MgZn2O3 (Cm), Al substituting for Zn (site 1 of 4), 1 in 12
functional: PET-OMat-S (machine-learned potential)
substitution energy E_sub: -2.63 eV